DFT results

We ran r2SCAN meta-GGA on AgRuTaO$_6$ (silver ruthenium tantalum oxide) (space group P312, no. 149) and found that its absolute local spin moment on Ag including SOC is 0.21 μ_B, its absolute local spin moment on Ru including SOC is 1.30 μ_B and its total spin mag. moment incl. SO coupling is 2.00 μB per formula unit. When the Ca-Mg-Cu compound CaMgCu (space group P2$_1$/c, no. 14) is calculated with r2SCAN meta-GGA, the average volume per atom is 23.0 A^3/atom. We ran HSE06 hybrid DFT on Ag$_2$PbPuCl$_8$ (silver lead plutonium chloride) (space group P$\bar{1}$, no. 2) and found that its computed direct band gap is 0.90 eV. When K$_6$PuBr$_8$ (potassium plutonium bromide) (space group R$\bar{3}$, no. 148) is calculated with HSE06 hybrid DFT, the computed energy gap is 1.51 eV. When K$_2$PdBr$_4$Cl$_2$ (space group C2/m, no. 12) is calculated with r²SCAN+rVV10 shifted to the HSE06 gap, the n(589 nm) nearly ⊥ bc is 2.55, the 589 nm refractive index for polarization 7° off the c-axis is 2.97 and the index of refraction along b at a wavelength of 589 nm is 3.19. We ran r2SCAN meta-GGA on Ba$_3$Mn$_3$N$_5$ (barium manganese nitride) (space group P$\bar{1}$, no. 2) and found that its average Bader volume of Ba is 25.3 Å³, its average Bader volume of Mn is 11.2 Å³ and its average Bader volume of N is 15.6 Å³. We ran r2SCAN meta-GGA on Tl3La2AcS6 (space group C2/m) and found that its r2SCAN band gap before spin-orbit correction is 2.35 eV. We ran r²SCAN+rVV10 on ThTe3 (space group P21/m) and found that its elastic tensor component C$_{44}$ is 14.3 GPa, its elastic tensor component C$_{55}$ is 8.3 GPa, its elastic tensor component C$_{66}$ is 13.3 GPa, its elastic tensor component C$_{15}$ is -0.1 GPa, its elastic tensor component C$_{25}$ is 0.0 GPa and its elastic tensor component C$_{35}$ is 0.6 GPa. When Ag$_5$PTe$_6$ (space group C2/m, no. 12) is calculated with r²SCAN+rVV10, the plasma frequency ω$_p$ is 4.04 eV, the square root of the mean-square Fermi velocity is 5.70 ×10⁵ m/s, the ρλ is 18.2 ×10⁻¹⁶ Ω m², the lowest Drude plasma frequency is 3.85 eV, the ω$_p$,max is 4.25 eV and the product of resistivity and electron mean free path along the most favourable axis is 17.0 ×10⁻¹⁶ Ω m². We ran r2SCAN meta-GGA on the Ag-Zn-Al compound Ag$_5$Zn$_6$Al (space group C2/m, no. 12) and found that its imaginary part of the interband dielectric function at 0.5 eV is 91, its imaginary part of the interband dielectric function at 0.75 eV is 43, its imaginary part of the interband dielectric function at 1 eV is 31, its imaginary part of the interband dielectric function at 1.25 eV is 30, its imaginary part of the interband dielectric function at 1.5 eV is 25 and its imaginary part of the interband dielectric function at 2 eV is 19. When Sr3US7 (space group Imm2) is calculated with r²SCAN+rVV10 shifted to the HSE06 gap, the refractive index in the long-wavelength limit is 2.23, the ε$_∞$ is 4.99, the index of refraction at 589 nm is 2.34, the birefringence Δn at long wavelengths is 0.103, the Δn at 589 nm is 0.138 and the direct-transition absorption onset at α = 1 × 10⁴ cm⁻¹ is 2.57 eV. We ran r2SCAN meta-GGA on AgBi$_2$S$_3$F (space group P2$_1$/m, no. 11) and found that its m$_e$* (DOS) is 0.63 m_e, its N$_c$ at 300 K is 1.3e+19 cm^-3, its energy offset of the second conduction band from the first is 0.52 eV, its hole effective mass m$_h$* is 0.70 m_e, its density of states effective mass of holes is 2.8 m_e and its N$_V$ (300 K) is 1.2e+20 cm^-3.